Simulation summary

The point defect N(S) (4-fold site) in Fe2AgS3 (space group No. 64) (1 of 12 replaced) was studied in PBEsol+DMFT, where its largest lasting moment of a d shell in the paramagnet equals 0.781 μB and its largest instantaneous moment of a d shell equals 1.999 μB.
Ru2B3 (space group No. 194) was studied in PBEsol+DMFT, where its largest lasting moment of a d shell in the paramagnet equals 0.074 μB and its largest instantaneous moment of a d shell equals 1.512 μB.
The (110) surface of Mn2GaGe (space group I4mm) (3.8 Å film) was studied in PBEsol+DMFT, where its largest lasting moment of a d shell in the paramagnet equals 3.806 μB and its largest instantaneous moment of a d shell equals 3.900 μB.
Within PBEsol+DMFT, the point defect Sc(Ge) (q = 0) in ScFeGe (space group No. 129) (24-atom simulation cell) is found to have a largest lasting moment of a d shell in the paramagnet of 1.728 μB and a largest instantaneous moment of a d shell of 2.307 μB.